Q: What does r2SCAN+rVV10 give for the etch step (*O)3SiF + H2O(g) → (*O)2SiF(OH) + *OH (H2O breaking the Si-O back bond; biaxially strained by +4%) on SiO₂(101) surface in the α-cristobalite phase with a silanol number of 4.9 OH/nm² (single silanols) (supercell cross-section 1.76 nm²) (remark: the reference surface relaxed to a lower form)?
A: The highest occupied level of the slab (before the step, relative to vacuum) is -8.22 eV, the lowest unoccupied level of the slab (before the step, relative to vacuum) is -1.71 eV and the change in the cell's outward dipole (at the transition state, from the surface before the step) is 0.30 e Å.

Q: What does r2SCAN+rVV10 give for the etch step (*O)2Si(OH)2 + H2O(g) + H2O(g) → (*O)Si(OH)3 + *OH + H2O(g) (H2O breaking the Si-O back bond, with a second H2O as the proton's relay; once the site has reacted with 1 H2O) on amorphous Si₂N₂O terminated with 1.7 NH₂, 3.4 OH and 3.4 NH groups per nm² (reacting Si initially has O nearest neighbors at 1.61, 1.62, 1.64 and 1.65 Å and loses its bond to the one at 1.65 Å, 1.18 nm² cell) (remark: one patch of a glass that a learned potential made; one site of one small amorphous model; the reference surface relaxed to a lower form; the surface is metastable, as it has a lower form)?
A: The highest occupied level of the slab (before the step, relative to vacuum) is -5.90 eV, the lowest unoccupied level of the slab (before the step, relative to vacuum) is -1.49 eV, the change in the cell's outward dipole (at the transition state, from the surface before the step) is 0.19 e Å and the Hirshfeld charge of the reacting Si atom (at the transition state) is 0.56 e.

Q: What does r2SCAN+rVV10 give for the reaction O-H* + SiH3Me → O-SiH2Me* + H2 (first ligand exchange) on (-111) surface of monoclinic HfO₂, hydroxylated with 2.3 terminal and 2.3 bridging OH per nm² (slab area 1.31 nm² per cell)?
A: The highest occupied level of the slab (before the step, relative to vacuum) is -7.02 eV, the lowest unoccupied level of the slab (before the step, relative to vacuum) is -2.18 eV, the highest occupied level of the slab (after the step, with any gaseous product gone, relative to vacuum) is -6.77 eV and the lowest unoccupied level of the slab (after the step, with any gaseous product gone, relative to vacuum) is -2.12 eV.

Q: What does r2SCAN+rVV10 give for the etch step (*Ge)2GeBr2 → the surface without it + GeBr2(g) (GeBr2 leaving; once the site has reacted with 1 HBr) on Ge(111) with a monolayer of Br (one on each outermost Ge atom) (supercell cross-section 1.25 nm²) (remark: includes the relief of any strain from the step before; includes the strain of a crowded layer; its k-points omit Γ, so the gap may be too wide)?
A: The highest occupied level of the slab (after the step, with any gaseous product gone, relative to vacuum) is -5.93 eV and the lowest unoccupied level of the slab (after the step, with any gaseous product gone, relative to vacuum) is -5.59 eV.

Task: estimate the r2SCAN+rVV10 result for the etch step (*C)2(*CH)CH + CH3(g) → (*C)2(*CH)C• + CH4(g) (CH3• taking H) on C(100)-(2×1):H diamond with one H per dimer C (supercell cross-section 1.01 nm²) (remark: its k-points omit Γ, so the gap may be too wide).
Answer: highest occupied level of the slab (before the step, relative to vacuum) -4.66 eV, lowest unoccupied level of the slab (before the step, relative to vacuum) -0.30 eV and highest occupied level of the slab (after the step, with any gaseous product gone, relative to vacuum) -4.33 eV

Task: estimate the r2SCAN+rVV10 result for the reaction Si-H* + Y(MeCp)3 → Si-Y(MeCp)2* + MeCpH (ligand exchange on a hydrogen-ended surface) on hydrogen-passivated Si(100)-2×1 surface with one H bonded to each dimer Si atom (slab area 1.18 nm² per cell) (remark: its k-points omit Γ, so the gap may be too wide).
Answer: highest occupied level of the slab (before the step, relative to vacuum) -5.26 eV, lowest unoccupied level of the slab (before the step, relative to vacuum) -3.56 eV and highest occupied level of the slab (after the step, with any gaseous product gone, relative to vacuum) -4.30 eV

Q: What does r2SCAN+rVV10 give for the reaction N-H* + InCp → N-In* + CpH (first ligand exchange) on β-Si₃N₄(0001) slab with 6.0 NH₂ and 6.0 NH surface sites per nm² (slab area 1.50 nm² per cell)?
A: The highest occupied level of the slab (before the step, relative to vacuum) is -4.24 eV, the lowest unoccupied level of the slab (before the step, relative to vacuum) is -0.54 eV, the highest occupied level of the slab (after the step, with any gaseous product gone, relative to vacuum) is -4.51 eV and the lowest unoccupied level of the slab (after the step, with any gaseous product gone, relative to vacuum) is -1.41 eV.

Task: estimate the r2SCAN+rVV10 result for the etch step (*F)(*O)3ZnF → the surface without it + ZnF2(g) (ZnF2 leaving; once the site has reacted with 2 HF) on wurtzite-phase ZnO (10-10) surface without adsorbates (supercell cross-section 1.34 nm²).
Answer: highest occupied level of the slab (before the step, relative to vacuum) -6.32 eV, lowest unoccupied level of the slab (before the step, relative to vacuum) -5.06 eV, highest occupied level of the slab (after the step, with any gaseous product gone, relative to vacuum) -5.40 eV and lowest unoccupied level of the slab (after the step, with any gaseous product gone, relative to vacuum) -4.15 eV

Q: What does r2SCAN+rVV10 give for the etch step SF6(g) → 3 F (each on 1 Al) + SF3 (on 1 N) (SF6 breaking its S-F bond) on pristine AlN(10-10) (supercell cross-section 0.93 nm²)?
A: The highest occupied level of the slab (before the step, relative to vacuum) is -5.84 eV, the lowest unoccupied level of the slab (before the step, relative to vacuum) is -2.73 eV and the change in the cell's outward dipole (at the transition state, from the surface before the step) is 0.39 e Å.

Q: What does r2SCAN+rVV10 give for the etch step (*GeH)(*Si)2Si(OH) + HF(g) + H2O(g) → (*GeH)(*Si)SiF(OH) + *SiH + H2O(g) (HF breaking the Si-Si back bond, with H2O as the proton's relay) on (OH + H)/Si₀.₅Ge₀.₅(100) (one Si–OH and one Ge–H per dimer, alternate sides of the row) (Si site with initial bond lengths Si–O 1.66 Å, Si–Si 2.35 and 2.36 Å, Si–Ge 2.47 Å, cleavage of the 2.35 Å bond, 1.22 nm² surface cell) (remark: its k-points omit Γ, so the gap may be too wide; one random arrangement of the alloy)?
A: The highest occupied level of the slab (before the step, relative to vacuum) is -4.73 eV and the lowest unoccupied level of the slab (before the step, relative to vacuum) is -3.24 eV.

Task: estimate the r2SCAN+rVV10 result for the reaction Te (adatom) + As (top layer) → Te (top layer) + As (adatom) (incorporation of an adatom) on clean AlAs(110) (1.36 nm² cell) (remark: its k-points omit Γ, so the gap may be too wide).
Answer: highest occupied level of the slab (with Te as an adatom, relative to vacuum) -5.63 eV, lowest unoccupied level of the slab (with Te as an adatom, relative to vacuum) -3.97 eV, highest occupied level of the slab (with Te in the top layer, and the As atom that it displaced as an adatom nearby, relative to vacuum) -5.45 eV and lowest unoccupied level of the slab (with Te in the top layer, and the As atom that it displaced as an adatom nearby, relative to vacuum) -3.98 eV

Task: estimate the r2SCAN+rVV10 result for the reaction N-Ga(NMe2)2* + NH3 → N-Ga(NH2)(NMe2)* + HNMe2 (co-reactant's ligand exchange; following N-H* + Ga(NMe2)3 → N-Ga(NMe2)2* + HNMe2; the grafted Ga is bonded to one NH and one NH2 of the surface) on GaN(10-10), with one NH2 on each top Ga and one H on each top N (0.99 nm² cell).
Answer: highest occupied level of the slab (before the step, relative to vacuum) -4.46 eV, lowest unoccupied level of the slab (before the step, relative to vacuum) -3.09 eV, highest occupied level of the slab (after the step, with any gaseous product gone, relative to vacuum) -4.84 eV and lowest unoccupied level of the slab (after the step, with any gaseous product gone, relative to vacuum) -2.54 eV

Q: What does r2SCAN+rVV10 give for the etch step *PH2 + *PH → *P + PH3(g) (PH3 forming from PH2 and a neighbouring PH; once the site has reacted with 3 HBr) on pristine GaP(110) (supercell cross-section 1.25 nm²) (remark: its k-points omit Γ, so the gap may be too wide; the initial surface may have a lower form)?
A: The highest occupied level of the slab (before the step, relative to vacuum) is -6.21 eV and the lowest unoccupied level of the slab (before the step, relative to vacuum) is -4.51 eV.